Nb<sub>3</sub>S<sub>4</sub> (Pmma) by r2SCAN meta-GGA -> net magnetic moment μ 0.00 μB/atom
Ba2SrIrO6 (C2/m) by HSE06 hybrid DFT -> calculated minimum direct band gap 2.00 eV
SiTe<sub>2</sub>Se<sub>2</sub> (P1) by r2SCAN+rVV10 -> E<sub>form</sub> -0.29 eV atom⁻¹
WBeN<sub>2</sub> (Pnnm) by HSE06 hybrid DFT -> calculated minimum direct band gap 2.43 eV
Mn4Os2Zn2C (P4/mmm), (112) surface by r2SCAN meta-GGA -> electron work function 4.79 eV
Mg<sub>2</sub>GeO<sub>4</sub> (Imma) by r2SCAN meta-GGA -> bulk modulus K 163 GPa [measured: Mg2GeO4 (phase not stated): bulk modulus = 179 GPa]
AlTi<sub>6</sub>Sb (Pm-3) by DFT (PBEsol) -> bulk modulus K 124 GPa
Cu<sub>2</sub>YSi (Cmcm), no spin by r2SCAN meta-GGA -> ρ 6.03 g/cc, cohesive energy E<sub>c</sub> 4.54 eV atom⁻¹, electronic DOS g(E<sub>F</sub>) 0.466 per eV per atom